First-principles data

[r²SCAN] am-InGaZnO4, O atom (bonded to 3 In and 1 Zn; 3.98 Å from the defect) at interstitial H (charge +1; as a hydroxyl; nearest metals In at 2.6 Å, In at 2.7 Å, Ga at 3.0 Å, Ga at 3.0 Å and Zn at 3.4 Å) (remark: not checked against measurements; a learned potential made the glass; without the cell's charged background, about 0.2 eV higher per unit of positive charge; with the core hole its sign may differ): ΔE_B(O 1s, initial state) with respect to the pristine-film O average = -0.13 eV, initial-state O 1s core-level binding energy shift relative to the same atom in the defect-free structure = 0.00 eV
[r²SCAN] amorphous In-Ga-Zn oxide (In:Ga:Zn = 4:1:1), O atom (bonded to 1 In, 1 Ga and 2 Zn; 3.59 Å from the defect) at interstitial H (charge -1; as H on metal; nearest metals In at 1.8 Å, In at 2.5 Å, In at 2.9 Å, Zn at 3.3 Å and Zn at 3.5 Å) (remark: not checked against measurements; a learned potential made the glass; usually not the lowest form at this charge; includes a lasting rearrangement of the glass; without the cell's charged background, about 0.2 eV higher per unit of positive charge; with the core hole its sign may differ): ΔE_B(O 1s, initial state) with respect to the pristine-film O average = -0.47 eV, initial-state O 1s core-level binding energy shift relative to the same atom in the defect-free structure = -0.35 eV
[r²SCAN] a-InGaO (In:Ga = 3:1), O atom (bonded to 3 In and 1 Ga; 2.38 Å from the defect) at an O vacancy holding two H (charge +2; as one H on metal and a hydroxyl; the missing O was bonded to 1 In and 2 Ga; nearest metals Ga at 1.7 Å, Ga at 2.2 Å, In at 2.4 Å, In at 3.2 Å and Ga at 3.4 Å) (remark: not checked against measurements; a learned potential made the glass; includes a lasting rearrangement of the glass; without the cell's charged background, about 0.2 eV higher per unit of positive charge; with the core hole its sign may differ): ΔE_B(O 1s, initial state) with respect to the pristine-film O average = 0.20 eV, initial-state O 1s core-level binding energy shift relative to the same atom in the defect-free structure = 0.46 eV
[r²SCAN] a-In–Ga–Zn–O with cation ratio In:Ga:Zn = 1:3:2, O atom (bonded to 1 In, 1 Ga and 1 Zn; 3.29 Å from the defect) at an O vacancy holding one H (charge -1; as H on metal; the missing O was bonded to 2 In and 1 Ga; nearest metals In at 1.4 Å, In at 1.8 Å, Ga at 2.3 Å, Zn at 3.4 Å and Zn at 3.4 Å) (remark: not checked against measurements; a learned potential made the glass; metals trap two of the electrons, and in HSE06 such forms are almost never as stable as charge +1; without the cell's charged background, about 0.2 eV higher per unit of positive charge; with the core hole its sign may differ): ΔE_B(O 1s, initial state) with respect to the pristine-film O average = -0.53 eV, initial-state O 1s core-level binding energy shift relative to the same atom in the defect-free structure = 0.04 eV
[r²SCAN] a-In–Ga–Zn–O with cation ratio In:Ga:Zn = 2:1:1, O atom (bonded to 3 In and 1 Zn; 3.16 Å from the defect) at interstitial H (charge -1; as a hydroxyl; nearest metals In at 2.6 Å, In at 2.7 Å, Zn at 2.8 Å, Ga at 2.8 Å and Zn at 3.2 Å) (remark: not checked against measurements; a learned potential made the glass; it may ionize in a larger cell; metals trap two of the electrons, and in HSE06 such forms are almost never as stable as charge +1; without the cell's charged background, about 0.2 eV higher per unit of positive charge; with the core hole its sign may differ): ΔE_B(O 1s, initial state) with respect to the pristine-film O average = 0.08 eV, initial-state O 1s core-level binding energy shift relative to the same atom in the defect-free structure = 0.00 eV
[r²SCAN] a-In–Ga–Zn–O with cation ratio In:Ga:Zn = 1:1:4, O atom (bonded to 4 Zn; 3.23 Å from the defect) at interstitial H (charge -1; as H on metal; nearest metals Zn at 1.7 Å, In at 2.0 Å, Zn at 2.4 Å, Zn at 3.1 Å and Ga at 3.3 Å) (remark: not checked against measurements; a learned potential made the glass; usually not the lowest form at this charge; without the cell's charged background, about 0.2 eV higher per unit of positive charge; with the core hole its sign may differ): ΔE_B(O 1s, initial state) with respect to the pristine-film O average = 0.03 eV, initial-state O 1s core-level binding energy shift relative to the same atom in the defect-free structure = 0.17 eV
[r²SCAN] a-InZnO (In:Zn = 1:2), O atom (bonded to 1 In and 2 Zn; 1.58 Å from the defect) at interstitial H (charge +1; as a hydroxyl; nearest metals Zn at 2.4 Å, Zn at 2.6 Å, Zn at 2.6 Å, In at 2.7 Å and In at 2.8 Å) (remark: not checked against measurements; a learned potential made the glass; without the cell's charged background, about 0.2 eV higher per unit of positive charge; with the core hole its sign may differ): ΔE_B(O 1s, initial state) with respect to the pristine-film O average = 0.61 eV, initial-state O 1s core-level binding energy shift relative to the same atom in the defect-free structure = 0.41 eV
[r²SCAN] a-In–Ga–Zn–O with cation ratio In:Ga:Zn = 1:1:2, O atom (bonded to 1 In, 1 Ga and 2 Zn; to 1 In and 3 Zn without the defect; 2.66 Å from the defect) at interstitial H (charge -1; as H on metal; nearest metals Zn at 1.7 Å, Zn at 1.7 Å, Ga at 2.5 Å, Zn at 3.0 Å and Ga at 3.2 Å) (remark: not checked against measurements; a learned potential made the glass; usually not the lowest form at this charge; without the cell's charged background, about 0.2 eV higher per unit of positive charge; with the core hole its sign may differ): ΔE_B(O 1s, initial state) with respect to the pristine-film O average = -0.59 eV, initial-state O 1s core-level binding energy shift relative to the same atom in the defect-free structure = -0.45 eV
[r²SCAN] a-In–Ga–Zn–O with cation ratio In:Ga:Zn = 3:1:2, O atom (neighbours Ga at 1.86 Å (which has 5 O), Zn at 1.96 Å (4 O), In at 2.08 Å (6 O); 2.16 Å from the defect) at an O vacancy (charge +2; the missing O was bonded to 2 In and 1 Ga; nearest metals In at 2.2 Å, In at 2.5 Å, Ga at 3.0 Å, Ga at 3.1 Å and In at 3.3 Å) (remark: not checked against measurements; a learned potential made the glass; includes a lasting rearrangement of the glass; without the cell's charged background, about 0.2 eV higher per unit of positive charge; with the core hole its sign may differ): ΔE_B(O 1s, initial state) with respect to the pristine-film O average = -0.09 eV, initial-state O 1s core-level binding energy shift relative to the same atom in the defect-free structure = -0.49 eV
[r²SCAN] a-In–Ga–Zn–O with cation ratio In:Ga:Zn = 4:2:3, O atom (neighbours Zn at 1.80 Å (which has 3 O), In at 2.07 Å (6 O), In at 2.14 Å (6 O)), quenched sample no. 1, free of defects (remark: not checked against measurements; a learned potential made the glass): ΔE_B(O 1s, initial state) with respect to the pristine-film O average = 0.10 eV
[r²SCAN] am-Ga2O3, O atom (bonded to 3 Ga; 3.67 Å from the defect) at an O vacancy (charge +2; the missing O was bonded to 3 Ga; nearest metals Ga at 2.0 Å, Ga at 2.1 Å, Ga at 2.7 Å, Ga at 3.0 Å and Ga at 3.0 Å) (remark: not checked against measurements; a learned potential made the glass; without the cell's charged background, about 0.2 eV higher per unit of positive charge; with the core hole its sign may differ): ΔE_B(O 1s, initial state) with respect to the pristine-film O average = 0.01 eV, initial-state O 1s core-level binding energy shift relative to the same atom in the defect-free structure = -0.06 eV
[r²SCAN] a-In–Ga–Zn–O with cation ratio In:Ga:Zn = 2:3:1, O atom (bonded to 3 Ga; 3.35 Å from the defect) at an O vacancy holding two H (charge 0; as two H on metals; the missing O was bonded to 2 In, 1 Ga and 1 Zn; nearest metals In at 1.8 Å, Ga at 2.1 Å, Zn at 2.4 Å, In at 2.4 Å and In at 3.4 Å) (remark: not checked against measurements; a learned potential made the glass; with the core hole its sign may differ): ΔE_B(O 1s, initial state) with respect to the pristine-film O average = 0.28 eV, initial-state O 1s core-level binding energy shift relative to the same atom in the defect-free structure = -0.04 eV
[r²SCAN] a-InZnO (In:Zn = 5:1), O atom (bonded to 3 In; 2.98 Å from the defect) at an O vacancy holding one H (charge -1; as H on metal; the missing O was bonded to 3 In; nearest metals In at 1.9 Å, In at 2.0 Å, In at 2.4 Å, In at 2.7 Å and Zn at 4.0 Å) (remark: not checked against measurements; a learned potential made the glass; the structure isn't a minimum in HSE06; it may ionize in a larger cell; metals trap two of the electrons, and in HSE06 such forms are almost never as stable as charge +1; without the cell's charged background, about 0.2 eV higher per unit of positive charge; with the core hole its sign may differ): ΔE_B(O 1s, initial state) with respect to the pristine-film O average = -0.34 eV, initial-state O 1s core-level binding energy shift relative to the same atom in the defect-free structure = 0.10 eV
[r²SCAN] am-In2O3, O atom (bonded to 3 In; 2.42 Å from the defect) at interstitial H (charge +1; as a hydroxyl; nearest metals In at 2.5 Å, In at 2.6 Å, In at 2.7 Å, In at 2.8 Å and In at 3.0 Å) (remark: not checked against measurements; a learned potential made the glass; without the cell's charged background, about 0.2 eV higher per unit of positive charge; with the core hole its sign may differ): ΔE_B(O 1s, initial state) with respect to the pristine-film O average = -0.16 eV, initial-state O 1s core-level binding energy shift relative to the same atom in the defect-free structure = -0.02 eV
[r²SCAN] amorphous In-Zn oxide (In:Zn = 1:3), O atom (bonded to 4 Zn; 3.68 Å from the defect) at interstitial H (charge -1; as a hydroxyl; nearest metals Zn at 2.4 Å, Zn at 2.5 Å, Zn at 2.6 Å, Zn at 2.6 Å and Zn at 2.7 Å) (remark: not checked against measurements; a learned potential made the glass; it may ionize in a larger cell; metals trap two of the electrons, and in HSE06 such forms are almost never as stable as charge +1; without the cell's charged background, about 0.2 eV higher per unit of positive charge; with the core hole its sign may differ): ΔE_B(O 1s, initial state) with respect to the pristine-film O average = -0.24 eV, initial-state O 1s core-level binding energy shift relative to the same atom in the defect-free structure = -0.02 eV
[r²SCAN] amorphous In-Ga oxide (In:Ga = 1:2), O atom (bonded to 2 In and 2 Ga; 3.73 Å from the defect) at an O vacancy (charge 0; the missing O was bonded to 4 In; nearest metals In at 1.9 Å, In at 2.1 Å, In at 2.2 Å, Ga at 3.3 Å and In at 3.6 Å) (remark: not checked against measurements; a learned potential made the glass; with the core hole its sign may differ): ΔE_B(O 1s, initial state) with respect to the pristine-film O average = 0.55 eV, initial-state O 1s core-level binding energy shift relative to the same atom in the defect-free structure = -0.10 eV
[r²SCAN] a-In–Ga–Zn–O with cation ratio In:Ga:Zn = 2:1:2, O atom (bonded to 1 In, 1 Ga and 1 Zn; 2.84 Å from the defect) at interstitial H (charge -1; as H on metal; nearest metals Zn at 1.7 Å, Zn at 1.7 Å, In at 2.7 Å, In at 3.2 Å and Zn at 3.4 Å) (remark: not checked against measurements; a learned potential made the glass; usually not the lowest form at this charge; without the cell's charged background, about 0.2 eV higher per unit of positive charge; with the core hole its sign may differ): ΔE_B(O 1s, initial state) with respect to the pristine-film O average = -0.30 eV, initial-state O 1s core-level binding energy shift relative to the same atom in the defect-free structure = -0.06 eV
[PBEsol on HSE06 geometries] amorphous Al2O3 film on amorphous InGaZn4O7, model's only O atom bonded to two In, one Ga and one Zn in the amorphous InGaZn4O7 in a stack (remark: atoms' shifts narrowly missed their lab check; one small model of the interface): O 1s initial-state CLS with respect to the average line position in the a-InGaZn4O7 interior = 0.02 eV
[r²SCAN] a-InGaO (In:Ga = 1:5), O atom (bonded to 1 In and 2 Ga; 2.72 Å from the defect) at an O vacancy (charge 0; the missing O was bonded to 1 In and 3 Ga; nearest metals Ga at 1.3 Å, In at 2.2 Å, Ga at 2.4 Å, Ga at 3.0 Å and In at 3.5 Å) (remark: not checked against measurements; a learned potential made the glass; with the core hole its sign may differ): ΔE_B(O 1s, initial state) with respect to the pristine-film O average = 0.01 eV, initial-state O 1s core-level binding energy shift relative to the same atom in the defect-free structure = -0.22 eV
[r²SCAN] amorphous In-Ga-Zn oxide (In:Ga:Zn = 5:1:6), O atom (bonded to 2 In and 2 Zn; 2.67 Å from the defect) at interstitial H (charge -1; as H on metal; nearest metals Zn at 1.7 Å, In at 2.0 Å, In at 2.8 Å, In at 3.0 Å and Zn at 3.1 Å) (remark: not checked against measurements; a learned potential made the glass; usually not the lowest form at this charge; without the cell's charged background, about 0.2 eV higher per unit of positive charge; with the core hole its sign may differ): ΔE_B(O 1s, initial state) with respect to the pristine-film O average = 0.71 eV, initial-state O 1s core-level binding energy shift relative to the same atom in the defect-free structure = 0.02 eV
[r²SCAN] a-In–Ga–Zn–O with cation ratio In:Ga:Zn = 10:1:1, O atom (bonded to 4 In; 2.99 Å from the defect) at an O vacancy (charge +2; the missing O was bonded to 3 In and 1 Zn; nearest metals Zn at 2.3 Å, In at 2.3 Å, In at 2.4 Å, In at 2.7 Å and Zn at 3.1 Å) (remark: not checked against measurements; a learned potential made the glass; without the cell's charged background, about 0.2 eV higher per unit of positive charge; with the core hole its sign may differ): ΔE_B(O 1s, initial state) with respect to the pristine-film O average = -0.10 eV, initial-state O 1s core-level binding energy shift relative to the same atom in the defect-free structure = 0.29 eV
[r²SCAN] amorphous In-Ga-Zn oxide (In:Ga:Zn = 2:2:1), O atom (bonded to 2 In and 1 Zn; 2.39 Å from the defect) at interstitial H (charge +1; as a hydroxyl; nearest metals Ga at 2.4 Å, In at 2.6 Å, In at 2.7 Å, In at 3.0 Å and Ga at 3.3 Å) (remark: not checked against measurements; a learned potential made the glass; includes a lasting rearrangement of the glass; without the cell's charged background, about 0.2 eV higher per unit of positive charge; with the core hole its sign may differ): ΔE_B(O 1s, initial state) with respect to the pristine-film O average = -0.36 eV, initial-state O 1s core-level binding energy shift relative to the same atom in the defect-free structure = -0.11 eV
[r²SCAN] a-InGaO (In:Ga = 1:1), O atom (bonded to 2 In and 1 Ga; 3.31 Å from the defect) at an O vacancy (charge +2; the missing O was bonded to 1 In and 2 Ga; nearest metals Ga at 1.7 Å, Ga at 1.8 Å, In at 2.1 Å, Ga at 3.0 Å and Ga at 3.2 Å) (remark: not checked against measurements; a learned potential made the glass; without the cell's charged background, about 0.2 eV higher per unit of positive charge; with the core hole its sign may differ): ΔE_B(O 1s, initial state) with respect to the pristine-film O average = -0.55 eV, initial-state O 1s core-level binding energy shift relative to the same atom in the defect-free structure = -0.43 eV
[r²SCAN] a-InGaO (In:Ga = 2:1), O atom (bonded to 3 In and 1 Ga; 3.37 Å from the defect) at an O vacancy (charge 0; the missing O was bonded to 3 In and 1 Ga; nearest metals In at 1.7 Å, In at 2.0 Å, Ga at 2.2 Å, In at 2.7 Å and Ga at 3.3 Å) (remark: not checked against measurements; a learned potential made the glass; includes a lasting rearrangement of the glass; with the core hole its sign may differ): ΔE_B(O 1s, initial state) with respect to the pristine-film O average = 0.34 eV, initial-state O 1s core-level binding energy shift relative to the same atom in the defect-free structure = -0.20 eV
[r²SCAN] a-GaZnO (Ga:Zn = 1:1), O atom (bonded to 1 Ga and 2 Zn; 2.99 Å from the defect) (the lower in shift of 2 such) at an O vacancy holding one H (charge -1; as H on metal; the missing O was bonded to 2 Ga and 2 Zn; nearest metals Zn at 1.9 Å, Ga at 2.1 Å, Ga at 2.1 Å, Zn at 2.2 Å and Zn at 3.2 Å) (remark: not checked against measurements; a learned potential made the glass; metals trap two of the electrons, and in HSE06 such forms are almost never as stable as charge +1; without the cell's charged background, about 0.2 eV higher per unit of positive charge; with the core hole its sign may differ): ΔE_B(O 1s, initial state) with respect to the pristine-film O average = -0.53 eV, initial-state O 1s core-level binding energy shift relative to the same atom in the defect-free structure = -0.16 eV
[r²SCAN] a-In–Ga–Zn–O with cation ratio In:Ga:Zn = 1:3:6, O atom (bonded to 2 Ga and 2 Zn; 2.68 Å from the defect) at an O vacancy holding two H (charge +2; as one H on metal and a hydroxyl; the missing O was bonded to 1 In, 1 Ga and 2 Zn; nearest metals Ga at 1.9 Å, Zn at 2.0 Å, Zn at 2.2 Å, In at 3.1 Å and Ga at 3.5 Å) (remark: not checked against measurements; a learned potential made the glass; without the cell's charged background, about 0.2 eV higher per unit of positive charge; with the core hole its sign may differ): ΔE_B(O 1s, initial state) with respect to the pristine-film O average = 0.71 eV, initial-state O 1s core-level binding energy shift relative to the same atom in the defect-free structure = 0.19 eV
[r²SCAN] a-In–Ga–Zn–O with cation ratio In:Ga:Zn = 5:1:3, O atom (bonded to 2 In, 1 Ga and 1 Zn; 2.48 Å from the defect) at interstitial H (charge -1; as H on metal; nearest metals In at 1.8 Å, Zn at 1.9 Å, In at 2.7 Å, Zn at 2.8 Å and Zn at 3.6 Å) (remark: not checked against measurements; a learned potential made the glass; usually not the lowest form at this charge; without the cell's charged background, about 0.2 eV higher per unit of positive charge; with the core hole its sign may differ): ΔE_B(O 1s, initial state) with respect to the pristine-film O average = -0.18 eV, initial-state O 1s core-level binding energy shift relative to the same atom in the defect-free structure = -0.14 eV